{"formula": "SrCaYRuO6", "sg": "Pc", "xc": "r²SCAN", "average phonon frequency of the Sr atoms [cm^-1]": 137, "average phonon frequency of the Ca atoms [cm^-1]": 186, "average phonon frequency of the Y atoms [cm^-1]": 202, "average phonon frequency of the Ru atoms [cm^-1]": 268, "average phonon frequency of the O atoms [cm^-1]": 396}
{"formula": "Zn(N3)2", "sg": "P21/c", "xc": "r2SCAN+rVV10", "average phonon frequency of the Zn atoms [cm^-1]": 169, "average phonon frequency of the N atoms [cm^-1]": 653}
{"formula": "Li-natrolite (Li2Al2Si3O10·2H2O)", "xc": "r²SCAN", "average phonon frequency of the Li atoms [cm^-1]": 284, "average phonon frequency of the Al atoms [cm^-1]": 492, "average phonon frequency of the H atoms [cm^-1]": 1685, "average phonon frequency of the Si atoms [cm^-1]": 603, "average phonon frequency of the O atoms [cm^-1]": 489}
{"formula": "Ca2ZnAsN", "sg": "P21/m", "xc": "r²SCAN", "average phonon frequency of the Ca atoms [cm^-1]": 190, "average phonon frequency of the Zn atoms [cm^-1]": 171, "average phonon frequency of the As atoms [cm^-1]": 146, "average phonon frequency of the N atoms [cm^-1]": 404}